wurtzite OZn in P6$_{3}$mc, sodium–lithium defect pair (Na$_{\mathrm{Zn}}$–Li$_{\mathrm{Zn}}$), charge -1, spin 1/2, about C1 symmetry, nucleus: Na with 4 O at 2.15 to 2.28 Å, part of the defect, 2.28 Å from the atom with the most spin / DFT-HSE06 (remark: the isotropic part lacks core polarization) / isotropic ²³Na hyperfine coupling a 0.58 MHz / axial ²³Na hyperfine coupling b (A∥ = a + 2b) 6.50 MHz
wurtzite AlN in P63mc, Na on Al's site, charge 0, spin 1, about Cs symmetry, nucleus: Na with 4 N at 2.15 to 2.21 Å, part of the defect, 2.21 Å from the atom with the most spin / r²SCAN on HSE06 geometries (remark: the isotropic part lacks core polarization) / isotropic ²³Na hyperfine coupling a -16.7 MHz / axial ²³Na hyperfine coupling b (A∥ = a + 2b) -6.32 MHz
cubic diamond (C), substitutional sodium, charge -2, spin 1/2, about C3v symmetry, nucleus: Na with 12 C at 1.86 to 2.57 Å, part of the defect, 1.86 Å from the atom with the most spin / DD-PBE0 on HSE06 geometries (remark: the isotropic part lacks core polarization) / isotropic ²³Na hyperfine coupling a -16.7 MHz / axial ²³Na hyperfine coupling b (A∥ = a + 2b) 38.1 MHz